| Compound | Space group | Functional | Result |
|---|---|---|---|
| Mg2Ge3O8 | C2/m | DD-RSH-CAM with spin-orbit coupling | calculated E_gap 7.2 eV |
| Hg3Cd8ZrSe12 | P1 | r2SCAN+rVV10 | density ρ 6.07 g/cm3; decomposition energy (negative if stable) 135 meV/atom; cohesive energy Ec 2.72 eV per atom; N(EF) 0.24 per eV per atom |